Relaxed structures from a DFT study of the reaction CoCp(CO)2 → Co(C5H5)(CO)* + CO* (dissociative adsorption) on bare Re(0001)

They can include metastable forms and reference structures, such as a clean host or a free molecule. Learned potentials proposed many of the starting structures, and made any amorphous part.

A slab (Re64), relaxed in r2SCAN+rVV10 with the first 32 atoms held:
64
Lattice="11.006 0 0 -5.503 9.5315 0 0 0 27.5" pbc="T T F"
Re 0 1.589 6
Re 2.752 1.589 6
Re 5.503 1.589 6
Re 8.255 1.589 6
Re -1.376 3.971 6
Re 1.376 3.971 6
Re 4.127 3.971 6
Re 6.879 3.971 6
Re -2.752 6.354 6
Re 0 6.354 6
Re 2.752 6.354 6
Re 5.503 6.354 6
Re -4.127 8.737 6
Re -1.376 8.737 6
Re 1.376 8.737 6
Re 4.127 8.737 6
Re 1.376 0.794 8.226
Re 4.127 0.794 8.226
Re 6.879 0.794 8.226
Re 9.63 0.794 8.226
Re 0 3.177 8.226
Re 2.752 3.177 8.226
Re 5.503 3.177 8.226
Re 8.255 3.177 8.226
Re -1.376 5.56 8.226
Re 1.376 5.56 8.226
Re 4.127 5.56 8.226
Re 6.879 5.56 8.226
Re -2.752 7.943 8.226
Re 0 7.943 8.226
Re 2.752 7.943 8.226
Re 5.503 7.943 8.226
Re 0 1.589 10.519
Re 2.752 1.589 10.519
Re 5.504 1.588 10.519
Re 8.255 1.588 10.519
Re -1.376 3.97 10.519
Re 1.376 3.972 10.519
Re 4.127 3.971 10.52
Re 6.879 3.971 10.519
Re -2.751 6.354 10.519
Re 0 6.354 10.518
Re 2.751 6.354 10.519
Re 5.503 6.354 10.519
Re -4.128 8.737 10.519
Re -1.376 8.737 10.518
Re 1.376 8.738 10.519
Re 4.127 8.738 10.519
Re 1.376 0.794 12.609
Re 4.127 0.794 12.608
Re 6.879 0.794 12.61
Re 9.63 0.794 12.609
Re 0.001 3.177 12.61
Re 2.752 3.176 12.61
Re 5.503 3.176 12.609
Re 8.255 3.176 12.61
Re -1.376 5.56 12.608
Re 1.376 5.559 12.61
Re 4.128 5.56 12.61
Re 6.879 5.559 12.609
Re -2.751 7.942 12.609
Re 0 7.942 12.608
Re 2.752 7.943 12.609
Re 5.503 7.942 12.61

A slab (C7CoH5O2Re64), relaxed in r2SCAN+rVV10 with the first 32 atoms held:
79
Lattice="11.006 0 0 -5.503 9.5315 0 0 0 27.5" pbc="T T F"
Re 0 1.589 6
Re 2.752 1.589 6
Re 5.503 1.589 6
Re 8.255 1.589 6
Re -1.376 3.971 6
Re 1.376 3.971 6
Re 4.127 3.971 6
Re 6.879 3.971 6
Re -2.752 6.354 6
Re 0 6.354 6
Re 2.752 6.354 6
Re 5.503 6.354 6
Re -4.127 8.737 6
Re -1.376 8.737 6
Re 1.376 8.737 6
Re 4.127 8.737 6
Re 1.376 0.794 8.226
Re 4.127 0.794 8.226
Re 6.879 0.794 8.226
Re 9.63 0.794 8.226
Re 0 3.177 8.226
Re 2.752 3.177 8.226
Re 5.503 3.177 8.226
Re 8.255 3.177 8.226
Re -1.376 5.56 8.226
Re 1.376 5.56 8.226
Re 4.127 5.56 8.226
Re 6.879 5.56 8.226
Re -2.752 7.943 8.226
Re 0 7.943 8.226
Re 2.752 7.943 8.226
Re 5.503 7.943 8.226
Re 0.001 1.588 10.519
Re 5.509 1.59 10.502
Re 8.258 1.592 10.515
Re -1.377 3.967 10.515
Re 1.378 3.97 10.507
Re 4.122 3.966 10.497
Re 6.885 3.968 10.512
Re -2.75 6.348 10.502
Re 0.001 6.354 10.518
Re 2.749 6.356 10.523
Re 5.505 6.361 10.497
Re -1.376 8.737 10.511
Re 1.376 8.737 10.518
Re 4.13 8.736 10.507
Re 2.752 1.593 10.578
Re -4.131 8.735 10.578
Re 6.871 0.796 12.603
Re 9.621 0.801 12.592
Re -0.01 3.182 12.592
Re 2.763 3.232 12.632
Re 5.52 3.174 12.58
Re 8.265 3.171 12.619
Re 6.891 5.547 12.58
Re -1.381 5.566 12.603
Re 1.364 5.569 12.606
Re 4.128 5.559 12.577
Re 0.02 7.932 12.606
Re 2.738 7.948 12.605
Re 5.461 7.906 12.632
Re 4.163 0.762 12.679
Re -2.706 7.928 12.679
Re 1.345 0.812 12.78
C 2.833 1.658 14.173
C -4.146 8.632 14.173
O 2.875 2.778 14.765
O 5.911 8.035 14.765
Co -2.626 9.46 14.904
H -0.198 8.078 15.513
C -1.058 8.565 15.951
H 5.096 1.165 16.107
H -2.555 6.915 16.098
C 4.344 0.412 16.289
C -2.294 7.946 16.284
C -3.151 8.939 16.849
C 3.05 0.637 16.852
H 2.658 1.594 17.159
H -4.175 8.784 17.152

A slab (C7CoH5O2Re64), relaxed in r2SCAN+rVV10 with the first 32 atoms held:
79
Lattice="11.006 0 0 -5.503 9.5315 0 0 0 27.5" pbc="T T F"
Re 0 1.589 6
Re 2.752 1.589 6
Re 5.503 1.589 6
Re 8.255 1.589 6
Re -1.376 3.971 6
Re 1.376 3.971 6
Re 4.127 3.971 6
Re 6.879 3.971 6
Re -2.752 6.354 6
Re 0 6.354 6
Re 2.752 6.354 6
Re 5.503 6.354 6
Re -4.127 8.737 6
Re -1.376 8.737 6
Re 1.376 8.737 6
Re 4.127 8.737 6
Re 1.376 0.794 8.226
Re 4.127 0.794 8.226
Re 6.879 0.794 8.226
Re 9.63 0.794 8.226
Re 0 3.177 8.226
Re 2.752 3.177 8.226
Re 5.503 3.177 8.226
Re 8.255 3.177 8.226
Re -1.376 5.56 8.226
Re 1.376 5.56 8.226
Re 4.127 5.56 8.226
Re 6.879 5.56 8.226
Re -2.752 7.943 8.226
Re 0 7.943 8.226
Re 2.752 7.943 8.226
Re 5.503 7.943 8.226
Re 0.005 1.595 10.496
Re 5.499 1.607 10.535
Re 8.257 1.588 10.498
Re -1.374 3.956 10.493
Re 1.383 3.969 10.492
Re 4.138 3.962 10.536
Re 6.871 3.974 10.501
Re 2.76 6.358 10.502
Re 5.506 6.355 10.497
Re -4.111 8.729 10.502
Re 1.375 8.733 10.511
Re 4.127 8.737 10.517
Re -1.38 8.751 10.512
Re 2.742 1.589 10.594
Re -2.736 6.352 10.559
Re -0.013 6.35 10.563
Re 6.906 0.791 12.578
Re 9.626 0.8 12.586
Re -0.014 3.181 12.592
Re 8.271 3.186 12.586
Re 1.393 5.542 12.584
Re 4.123 5.585 12.572
Re 6.867 5.571 12.587
Re 2.755 7.936 12.616
Re 5.493 7.937 12.591
Re -2.789 7.971 12.621
Re 0.02 7.994 12.621
Re 4.171 0.743 12.676
Re 1.327 0.774 12.662
Re 5.54 3.199 12.667
Re 2.711 3.252 12.688
Re -1.372 5.552 12.745
C 4.131 2.391 14.176
C -1.21 6.754 14.281
Co 2.621 1.515 14.64
O 5.09 2.937 14.795
O -1.11 7.316 15.317
H -0.025 0.548 15.381
C 0.949 0.848 15.735
H -3.414 8.452 15.761
C -3.443 9.512 15.959
C 1.326 2.161 16.144
H 0.709 3.045 16.087
C 3.119 0.755 16.505
C 2.663 2.099 16.624
H 4.105 0.39 16.746
H 3.255 2.937 16.959

A slab (C7CoH5O2Re64), relaxed in r2SCAN+rVV10 with the first 32 atoms held:
79
Lattice="11.006 0 0 -5.503 9.5315 0 0 0 27.5" pbc="T T F"
Re 0 1.589 6
Re 2.752 1.589 6
Re 5.503 1.589 6
Re 8.255 1.589 6
Re -1.376 3.971 6
Re 1.376 3.971 6
Re 4.127 3.971 6
Re 6.879 3.971 6
Re -2.752 6.354 6
Re 0 6.354 6
Re 2.752 6.354 6
Re 5.503 6.354 6
Re -4.127 8.737 6
Re -1.376 8.737 6
Re 1.376 8.737 6
Re 4.127 8.737 6
Re 1.376 0.794 8.226
Re 4.127 0.794 8.226
Re 6.879 0.794 8.226
Re 9.63 0.794 8.226
Re 0 3.177 8.226
Re 2.752 3.177 8.226
Re 5.503 3.177 8.226
Re 8.255 3.177 8.226
Re -1.376 5.56 8.226
Re 1.376 5.56 8.226
Re 4.127 5.56 8.226
Re 6.879 5.56 8.226
Re -2.752 7.943 8.226
Re 0 7.943 8.226
Re 2.752 7.943 8.226
Re 5.503 7.943 8.226
Re 0.004 1.594 10.495
Re 5.5 1.607 10.535
Re 8.257 1.588 10.498
Re -1.374 3.956 10.493
Re 1.383 3.969 10.492
Re 4.138 3.962 10.536
Re 6.871 3.974 10.501
Re 2.76 6.358 10.502
Re 5.506 6.355 10.497
Re -4.111 8.729 10.503
Re 1.375 8.732 10.511
Re 4.126 8.738 10.516
Re -1.38 8.751 10.513
Re 2.742 1.589 10.593
Re -2.736 6.353 10.559
Re -0.012 6.351 10.562
Re 6.905 0.791 12.578
Re 9.626 0.8 12.587
Re -0.015 3.182 12.591
Re 8.271 3.185 12.586
Re 1.393 5.543 12.584
Re 4.122 5.585 12.573
Re 6.866 5.57 12.586
Re 2.755 7.936 12.616
Re 5.493 7.936 12.592
Re -2.789 7.973 12.625
Re 0.021 7.994 12.624
Re 4.172 0.744 12.675
Re 1.328 0.775 12.664
Re 5.54 3.199 12.666
Re 2.711 3.253 12.689
Re -1.371 5.552 12.741
C 4.13 2.39 14.176
C -1.255 6.784 14.261
Co 2.618 1.517 14.641
O 5.089 2.938 14.794
O -1.185 7.333 15.308
H -0.069 0.693 15.395
C 0.924 0.925 15.744
H -3.558 8.464 15.719
C -3.519 9.52 15.937
H 0.823 3.125 16.146
C 1.385 2.204 16.177
C 3.095 0.686 16.484
C 2.722 2.051 16.637
H 4.058 0.255 16.705
H 3.367 2.844 16.98

A slab (C7CoH5O2Re64), relaxed in r2SCAN+rVV10 with the first 32 atoms held:
79
Lattice="11.006 0 0 -5.503 9.5315 0 0 0 27.5" pbc="T T F"
Re 0 1.589 6
Re 2.752 1.589 6
Re 5.503 1.589 6
Re 8.254 1.589 6
Re -1.376 3.971 6
Re 1.376 3.971 6
Re 4.127 3.971 6
Re 6.879 3.971 6
Re -2.752 6.354 6
Re 0 6.354 6
Re 2.752 6.354 6
Re 5.503 6.354 6
Re -4.127 8.737 6
Re -1.376 8.737 6
Re 1.376 8.737 6
Re 4.127 8.737 6
Re 1.376 0.794 8.226
Re 4.127 0.794 8.226
Re 6.879 0.794 8.226
Re 9.63 0.794 8.226
Re 0 3.177 8.226
Re 2.752 3.177 8.226
Re 5.503 3.177 8.226
Re 8.254 3.177 8.226
Re -1.376 5.56 8.226
Re 1.376 5.56 8.226
Re 4.127 5.56 8.226
Re 6.879 5.56 8.226
Re -2.752 7.943 8.226
Re 0 7.943 8.226
Re 2.752 7.943 8.226
Re 5.503 7.943 8.226
Re 0.007 1.587 10.497
Re 8.247 1.587 10.497
Re -1.376 3.978 10.512
Re 1.372 3.976 10.502
Re 4.127 3.971 10.51
Re 6.883 3.976 10.502
Re -2.747 6.355 10.515
Re -0.005 6.355 10.515
Re 2.751 6.355 10.518
Re 5.503 6.355 10.518
Re -4.127 8.74 10.507
Re -1.376 8.738 10.518
Re 1.375 8.74 10.507
Re 4.127 8.734 10.523
Re 2.748 1.587 10.578
Re 5.507 1.587 10.579
Re 1.322 0.776 12.632
Re 6.932 0.776 12.633
Re 9.63 0.796 12.577
Re -0.006 3.194 12.579
Re 8.26 3.194 12.579
Re -1.376 5.573 12.619
Re 1.378 5.553 12.602
Re 4.127 5.583 12.605
Re 6.876 5.553 12.603
Re -2.75 7.932 12.593
Re -0.002 7.932 12.593
Re 2.754 7.929 12.605
Re 5.501 7.928 12.605
Re 2.761 3.224 12.68
Re 5.494 3.224 12.68
Re 4.128 0.759 12.78
C 2.648 1.624 14.173
C 5.606 1.625 14.173
O 1.659 1.098 14.765
O 6.595 1.1 14.765
Co 4.126 2.524 14.904
H 4.115 5.318 15.512
C 4.119 4.33 15.951
H 1.947 3.834 16.103
H 6.296 3.852 16.1
C 2.974 3.557 16.287
C 5.272 3.566 16.285
C 3.421 2.322 16.85
C 4.835 2.328 16.849
H 2.785 1.506 17.155
H 5.478 1.517 17.153

A slab (C7CoH5O2Re64), relaxed in r2SCAN+rVV10 with the first 32 atoms held:
79
Lattice="11.006 0 0 -5.503 9.5315 0 0 0 27.5" pbc="T T F"
Re 0 1.589 6
Re 2.752 1.589 6
Re 5.503 1.589 6
Re 8.255 1.589 6
Re -1.376 3.971 6
Re 1.376 3.971 6
Re 4.127 3.971 6
Re 6.879 3.971 6
Re -2.752 6.354 6
Re 0 6.354 6
Re 2.752 6.354 6
Re 5.503 6.354 6
Re -4.127 8.737 6
Re -1.376 8.737 6
Re 1.376 8.737 6
Re 4.127 8.737 6
Re 1.376 0.794 8.226
Re 4.127 0.794 8.226
Re 6.879 0.794 8.226
Re 9.63 0.794 8.226
Re 0 3.177 8.226
Re 2.752 3.177 8.226
Re 5.503 3.177 8.226
Re 8.255 3.177 8.226
Re -1.376 5.56 8.226
Re 1.376 5.56 8.226
Re 4.127 5.56 8.226
Re 6.879 5.56 8.226
Re -2.752 7.943 8.226
Re 0 7.943 8.226
Re 2.752 7.943 8.226
Re 5.503 7.943 8.226
Re 0.002 1.598 10.52
Re 2.749 1.582 10.501
Re 5.51 1.579 10.54
Re 8.257 1.583 10.506
Re -1.375 3.973 10.524
Re 1.376 3.972 10.516
Re 4.128 3.976 10.507
Re 6.886 3.966 10.496
Re 5.507 6.343 10.491
Re -2.735 6.351 10.5
Re -0.007 6.357 10.5
Re 2.754 6.357 10.509
Re -4.13 8.744 10.524
Re 1.369 8.747 10.524
Re -1.378 8.735 10.583
Re 4.15 8.736 10.553
Re 1.394 0.81 12.596
Re 9.613 0.842 12.612
Re 0.021 3.189 12.603
Re 2.76 3.175 12.604
Re 5.496 3.208 12.578
Re 8.241 3.21 12.599
Re -1.384 5.555 12.608
Re 1.377 5.564 12.593
Re 4.127 5.563 12.612
Re 6.863 5.568 12.574
Re -2.797 7.908 12.649
Re 2.738 7.913 12.57
Re 6.905 0.812 12.658
Re 4.092 0.854 12.694
Re 0.04 7.871 12.679
Re 5.496 7.934 12.723
C 5.501 0.032 14.183
C 4.998 8.963 14.304
Co -1.47 8.626 14.642
O 6.476 0.552 14.796
O 10.227 0.038 15.279
H -3.895 7.182 15.357
C -3.008 7.675 15.724
H -1.507 6.017 15.819
H 1.804 0.251 16.016
C -1.752 7.054 15.997
C -2.913 9.048 16.101
C -0.885 8.042 16.537
C -1.602 9.272 16.602
H 0.151 7.903 16.804
H 4.304 0.686 16.928

A slab (C7CoH5O2Re64), relaxed in r2SCAN+rVV10 with the first 32 atoms held:
79
Lattice="11.006 0 0 -5.503 9.5315 0 0 0 27.5" pbc="T T F"
Re 0 1.589 6
Re 2.752 1.589 6
Re 5.503 1.589 6
Re 8.255 1.589 6
Re -1.376 3.971 6
Re 1.376 3.971 6
Re 4.127 3.971 6
Re 6.879 3.971 6
Re -2.752 6.354 6
Re 0 6.354 6
Re 2.752 6.354 6
Re 5.503 6.354 6
Re -4.127 8.737 6
Re -1.376 8.737 6
Re 1.376 8.737 6
Re 4.127 8.737 6
Re 1.376 0.794 8.226
Re 4.127 0.794 8.226
Re 6.879 0.794 8.226
Re 9.63 0.794 8.226
Re 0 3.177 8.226
Re 2.752 3.177 8.226
Re 5.503 3.177 8.226
Re 8.255 3.177 8.226
Re -1.376 5.56 8.226
Re 1.376 5.56 8.226
Re 4.127 5.56 8.226
Re 6.879 5.56 8.226
Re -2.752 7.943 8.226
Re 0 7.943 8.226
Re 2.752 7.943 8.226
Re 5.503 7.943 8.226
Re 0.003 1.59 10.512
Re 2.75 1.592 10.499
Re 8.256 1.587 10.497
Re -1.371 3.966 10.504
Re 1.375 3.965 10.511
Re 4.13 3.969 10.499
Re 6.867 3.97 10.501
Re 0.004 6.347 10.499
Re 2.751 6.348 10.499
Re -2.758 6.353 10.536
Re -4.125 8.728 10.548
Re -1.371 8.728 10.531
Re 1.371 8.732 10.531
Re 4.131 8.729 10.514
Re 5.502 1.588 10.572
Re 5.509 6.359 10.553
Re 1.389 0.806 12.583
Re 9.623 0.787 12.593
Re -0.003 3.167 12.604
Re 2.739 3.178 12.58
Re 5.5 3.211 12.643
Re 8.268 3.183 12.58
Re -1.359 5.557 12.577
Re 1.372 5.566 12.585
Re 4.103 5.558 12.576
Re 2.752 7.931 12.599
Re 4.091 0.768 12.691
Re 6.92 0.776 12.672
Re 6.892 5.54 12.663
Re -2.733 7.945 12.668
Re -0.015 7.913 12.698
Re 5.477 7.961 12.689
C 6.866 7.127 14.108
C 5.465 1.557 14.198
Co 0.073 9.363 14.734
O 5.496 2.699 14.75
O -4.109 7.157 15.305
H -0.169 6.581 15.49
C -0.016 7.59 15.84
H 2.212 7.814 15.783
C 1.245 8.236 16.018
H -2.098 8.309 16.218
C -1.035 8.496 16.257
C 6.507 0.001 16.556
C 5.101 0.158 16.706
H 7.256 0.749 16.765
H 4.599 1.053 17.042

A slab (C7CoH5O2Re64), relaxed in r2SCAN+rVV10 with the first 32 atoms held:
79
Lattice="11.006 0 0 -5.503 9.5315 0 0 0 27.5" pbc="T T F"
Re 0 1.589 6
Re 2.752 1.589 6
Re 5.503 1.589 6
Re 8.255 1.589 6
Re -1.376 3.971 6
Re 1.376 3.971 6
Re 4.127 3.971 6
Re 6.879 3.971 6
Re -2.752 6.354 6
Re 0 6.354 6
Re 2.752 6.354 6
Re 5.503 6.354 6
Re -4.127 8.737 6
Re -1.376 8.737 6
Re 1.376 8.737 6
Re 4.127 8.737 6
Re 1.376 0.794 8.226
Re 4.127 0.794 8.226
Re 6.879 0.794 8.226
Re 9.63 0.794 8.226
Re 0 3.177 8.226
Re 2.752 3.177 8.226
Re 5.503 3.177 8.226
Re 8.255 3.177 8.226
Re -1.376 5.56 8.226
Re 1.376 5.56 8.226
Re 4.127 5.56 8.226
Re 6.879 5.56 8.226
Re -2.752 7.943 8.226
Re 0 7.943 8.226
Re 2.752 7.943 8.226
Re 5.503 7.943 8.226
Re -0.001 1.587 10.52
Re 2.764 1.597 10.528
Re 8.249 1.591 10.496
Re -1.37 3.964 10.516
Re 4.135 3.967 10.47
Re 6.893 3.968 10.498
Re -2.749 6.349 10.508
Re 2.747 6.346 10.502
Re -0.002 6.364 10.498
Re 5.504 6.358 10.511
Re -4.129 8.736 10.512
Re -1.361 8.736 10.537
Re 1.362 8.73 10.525
Re 4.13 8.728 10.512
Re 5.507 1.593 10.589
Re 1.385 3.96 10.567
Re 1.388 0.765 12.593
Re 9.629 0.783 12.585
Re -0.06 3.165 12.631
Re 8.224 3.18 12.605
Re -1.393 5.561 12.594
Re 1.381 5.585 12.587
Re 4.121 5.559 12.584
Re 6.87 5.566 12.588
Re -2.771 7.938 12.586
Re 2.778 7.931 12.575
Re 5.5 7.939 12.623
Re 4.075 0.792 12.699
Re 6.979 0.776 12.669
Re 2.75 3.199 12.73
Re 5.482 3.228 12.652
Re -0.005 7.909 12.66
C 0.003 9.526 14.18
C 1.625 3.091 14.319
Co 5.684 1.733 14.641
O 0.003 8.422 14.794
O 0.985 3.04 15.31
H 5.375 4.515 15.407
H 7.826 3.4 15.591
C 5.591 3.516 15.752
C 6.892 2.93 15.864
C 4.643 2.578 16.249
H 3.574 2.716 16.283
C 6.739 1.631 16.422
H 7.531 0.918 16.593
C 5.352 1.418 16.662
H 4.912 0.506 17.036

A slab (C7CoH5O2Re64), relaxed in r2SCAN+rVV10 with the first 32 atoms held:
79
Lattice="11.006 0 0 -5.503 9.5315 0 0 0 27.5" pbc="T T F"
Re 0 1.589 6
Re 2.752 1.589 6
Re 5.503 1.589 6
Re 8.254 1.589 6
Re -1.376 3.971 6
Re 1.376 3.971 6
Re 4.127 3.971 6
Re 6.879 3.971 6
Re -2.752 6.354 6
Re 0 6.354 6
Re 2.752 6.354 6
Re 5.503 6.354 6
Re -4.127 8.737 6
Re -1.376 8.737 6
Re 1.376 8.737 6
Re 4.127 8.737 6
Re 1.376 0.794 8.226
Re 4.127 0.794 8.226
Re 6.879 0.794 8.226
Re 9.63 0.794 8.226
Re 0 3.177 8.226
Re 2.752 3.177 8.226
Re 5.503 3.177 8.226
Re 8.254 3.177 8.226
Re -1.376 5.56 8.226
Re 1.376 5.56 8.226
Re 4.127 5.56 8.226
Re 6.879 5.56 8.226
Re -2.752 7.943 8.226
Re 0 7.943 8.226
Re 2.752 7.943 8.226
Re 5.503 7.943 8.226
Re -0.009 1.579 10.537
Re 2.742 1.577 10.497
Re 5.5 1.601 10.539
Re 8.264 1.583 10.508
Re -1.378 3.97 10.498
Re 1.37 3.974 10.503
Re 4.137 3.966 10.529
Re 6.868 3.969 10.533
Re -2.758 6.354 10.493
Re 0.002 6.353 10.516
Re 2.746 6.358 10.502
Re 5.508 6.369 10.498
Re -1.378 8.744 10.493
Re 1.377 8.739 10.497
Re 4.132 8.75 10.54
Re -4.117 8.731 10.597
Re 4.13 0.771 12.587
Re 6.876 0.776 12.586
Re 0.006 3.202 12.582
Re 2.74 3.168 12.581
Re 8.266 3.189 12.587
Re -1.37 5.556 12.586
Re 1.382 5.557 12.615
Re 4.133 5.576 12.582
Re 6.898 5.563 12.587
Re 0.007 7.939 12.586
Re 2.735 7.924 12.582
Re 9.598 0.813 12.667
Re 1.413 0.871 12.686
Re -2.71 7.917 12.664
Re 5.461 7.875 12.692
Re 5.496 3.18 12.781
C 10.997 0 14.179
Co -3.989 8.683 14.645
C 5.406 3.136 14.733
O 10.044 0.554 14.799
H -1.58 7.211 15.361
C -2.437 7.758 15.723
H 3.83 0.33 15.853
O 5.341 3.107 15.887
H 7.021 6.161 15.987
C -2.476 9.157 16.013
C -3.698 7.197 16.088
C -4.508 8.246 16.602
C -3.756 9.454 16.555
H 1.39 0.901 16.835
H 5.471 8.155 16.921
